Simulation summary

WMoS4 in Amm2, interstitial H | DD-RSH-CAM | transition level above valence band (+1/0) 0.87 eV | transition level below conduction band (+1/0) 0.71 eV | transition level above valence band (0/-1) 1.33 eV | transition level below conduction band (0/-1) 0.25 eV
β-NaFeO2-type magnesium tin nitride, N-site vacancy (V_N), 4a site at (0.09, 0.13, 0.38) | r2SCAN with HSE06 band edges | unpaired electrons (charge +2) 1 | unpaired electrons (charge +1) 0.00 | unpaired electrons (charge 0) 1
HfRh4Al3 in No. 166, (11-20)-oriented surface, HfRh4Al3 termination above HfRh4Al3 | r2SCAN | surface energy 1.81 J/m²
CdSiAsP in I212121, Cd vacancy | HSE06 | transition level above valence band (+2/0) 0.03 eV | transition level below conduction band (+2/0) 1.81 eV | transition level above valence band (0/-2) 0.34 eV | transition level below conduction band (0/-2) 1.51 eV
2H-tungsten disulphide in No. 194, substitutional Cl on the S site (Cl_S), Δμ at the growth limit of lowest defect ΔH_f | r2SCAN+rVV10 with HSE06 band edges | formation energy with Fermi level at valence band top (charge +1) 0.55 eV | formation energy with Fermi level at valence band top (charge -1) 3.18 eV
V0.5La0.5Pd3 in Pm-3m, random alloy | r2SCAN | mixing energy 34.0 meV/atom | interaction parameter 0.544 eV per shared site | density 10.35 g/cm³ | volume above Vegard's law 0.8 %
FeB-type YNi, (100)-oriented surface, Y termination above Ni | r2SCAN | surface energy 1.45 J/m²
SrBe3O4 in No. 190, substitutional C on the O site (C_O), Wyckoff 2d, x = 2/3, y = 1/3, z = 0.25 | r2SCAN with HSE06 band edges (remark: further charges may be stable) | unpaired electrons (charge +4) 0.00 | unpaired electrons (charge +3) 1 | unpaired electrons (charge +2) 0.00 | unpaired electrons (charge 0) 2 | unpaired electrons (charge -1) 1 | unpaired electrons (charge -2) 0.00
LaBi3Se6 in P21/m, Fe on La's site | r2SCAN+rVV10 with HSE06 band edges | emission width at 300 K (electron capture at charge 0) 0.28 eV
TaNb4 in No. 87, (100)-oriented surface, Nb termination above Nb and Ta | r2SCAN | outer atoms move out from slab middle (Nb) -0.28 Å
ZrSiO4 (zirconium orthosilicate) in No. 141, substitutional P on the Si site complexed with substitutional P on the Si site (P_Si–P_Si) | r2SCAN | transition level above valence band (+2/0) 4.55 eV | transition level above valence band (0/-2) 4.96 eV
Ca4MgS5 in No. 71, (105)-oriented surface, Ca4MgS5 termination above Ca4MgS5 | r2SCAN | tensile surface stress averaged over directions 1.2 N/m
AgBiCr2O8 in No. 82 | r2SCAN with HSE06 band edges (remark: By its imaginary polar vibration the perfect crystal would distort at 0 K, and these numbers are for the undistorted form) | n type limit below conduction band 0.69 eV
La2O2Se (lanthanum oxyselenide) in No. 164, O interstitial (O_i), Δμ at the growth limit of lowest defect ΔH_f | r2SCAN with HSE06 band edges (remark: further charges may be stable) | formation energy with Fermi level at valence band top (charge 0) 1.71 eV | formation energy with Fermi level at valence band top (charge -2) 3.17 eV
calcium-ferrite-type CaGa2O4, (001)-oriented surface, O termination above O and 2 Ga | r2SCAN | surface energy 1.32 J/m²
AuI in P42/ncm, (100) surface, ending in half a plane of Au over I, from the bulk band edges | HSE06 | ionization potential 5.75 eV
InGaSnF6 in No. 156 | r2SCAN+rVV10 | exfoliation energy 21.0 meV/Å² | exfoliation energy 66 meV/atom | exfoliation energy without relaxing the layer 35.2 meV/Å² | layer step in vacuum level 1.67 eV
LaCo5 in No. 74, (011)-oriented surface, La termination above 2 Co | r2SCAN | work function 2.72 eV
Mg3SeS2 in No. 71, electron trapped by its own lattice distortion | r2SCAN (remark: no self-trapped carrier was found) | trapping energy 0.00 eV
CaPt5 in No. 191, (10-10)-oriented surface, CaPt termination above Pt and, on the other side, Pt termination above 2 Pt | r2SCAN | mean surface energy 1.59 J/m² | mean tensile surface stress averaged over directions 0.3 N/m
Ba2NdBiO6 in No. 12, (100)-oriented surface, 2 O termination above NdBi, from the bulk band edges | HSE06 (remark: 4f levels left out) | ionization potential 6.05 eV
YScNi2Al in Imm2, (101) surface, ending in half a plane of Al over Y | r2SCAN | work function 3.17 eV
V3B2 in No. 127, neutral B-site vacancy (v_B), under boron-rich conditions | r2SCAN | unrelaxed formation energy 3.71 eV | change of net moment 0.0 μB
Ru6AlSi5 in No. 71, (011)-oriented surface, a half layer of Al termination above Ru | r2SCAN | surface energy 2.55 J/m²